Q: What does RPBE give for the (101) surface of Sr2Sb (space group I4/mmm)?
A: The RPBE molecular adsorption energy of NH3 is -0.60 eV.